DFT results

## Ir-Ni-Zn compound IrNiZn<sub>6</sub> [Pmm2]
DFT-r2SCAN results
density of states within about 0.2 eV of the Fermi level: 0.320 states/eV per atom
shear modulus (Hill average): 50.55 GPa
Young's modulus (Hill average): 135.8 GPa
Poisson's ratio (Hill average): 0.343
longitudinal speed of sound in a polycrystal: 4.566 km/s
transverse speed of sound in a polycrystal: 2.234 km/s

## Pt3SSe5 [P31m]
DFT (LDA) results
remark: doubtful: it relaxed to a cell whose proportions differ from the given one's by over 8%
calculated band gap: 0.00 eV

## In<sub>2</sub>SnGeO<sub>7</sub> [Cm]
mBJ results
hole mass (harmonic mean over directions): 2.381 m_e

## Zr5Ni4Al [P4/m]
DFT (LDA) results
density of states within about 0.2 eV of the Fermi level: 0.711 states/eV per atom

## Ta-Mo compound TaMo [Fd-3m], on the lattice of WMo
DFT-PBEsol results
bulk modulus: 299 GPa

## sodium lithium niobium sulfide NaLiNb<sub>2</sub>S<sub>4</sub> [P-3m1]
PET-OMat-S (machine-learned potential) results
shear modulus (Hill average): 47.93 GPa
Young's modulus (Hill average): 118.8 GPa
elastic constant C11: 155.9 GPa
elastic constant C12: 54.21 GPa
elastic constant C13: 34.45 GPa
elastic constant C33: 132.3 GPa

## Fe2AlGe [Fmm2], spins ferromagnetic
BEEF-vdW results
calculated band gap: 0.00 eV

## Co-Ag compound CoAg [R-3m], +1.6% biaxial strain in the (0001) plane
DFT-PBEsol results
net magnetic moment: 0.86 μB/atom

## Ru-Rh-Ni-Ti compound Ru<sub>2</sub>RhNi<sub>2</sub>Ti<sub>5</sub> [R-3m]
DFT-r2SCAN results
formation energy: -0.63 eV/atom

## TiCoNi4Al8 [P2/m]
DFT-PBEsol results
calculated band gap: 0.00 eV

## W (tungsten) [Fm-3m]
EAM (force field) results
remark: doubtful: the cell is unstable against strain in DFT
bulk modulus: 167 GPa
measured: W (Im-3m): bulk modulus 310 GPa (soft)

## Hg<sub>2</sub>Zn<sub>3</sub>S<sub>2</sub>Te<sub>3</sub> [R3m], -1.5% uniaxial strain along [1-100]
DFT-r2SCAN results
energy relative to the unstrained cell: 0.978 meV/atom
uniaxial stress, positive in tension: -0.775 GPa

## Sr-Ca-Hg compound Sr<sub>4</sub>CaHg [P4/mmm]
PET-OMAD-S (machine-learned potential) results
elastic constant C44: 12.93 GPa
Poisson's ratio (Hill average): 0.237
longitudinal speed of sound in a polycrystal: 2.804 km/s
transverse speed of sound in a polycrystal: 1.645 km/s
elastic Debye temperature: 155.7 K

## C2H6N10S2 [P-1], +1% biaxial strain in the (001) plane
PBE0-1/3 results
calculated band gap: 4.79 eV

## cesium lead telluride Cs<sub>2</sub>PbTe<sub>2</sub> [Ibam], -1.2% biaxial strain in the (001) plane
DFT-HSE06 results
calculated smallest direct gap: 2.125 eV
energy relative to the unstrained cell: 1.217 meV/atom
mean in-plane stress, positive in tension: -0.315 GPa

## NiO (nickel oxide) [R-3m], -0.75% uniaxial strain along [1-100]
DFT-r2SCAN results
largest spin moment on one atom: 1.555 μB
energy relative to the unstrained cell: 0.430 meV/atom
uniaxial stress, positive in tension: -1.833 GPa
measured: unstrained NiO (NaCl type, rhombohedrally distorted, R-3m): ordered moment 1.8 μB (for Ni)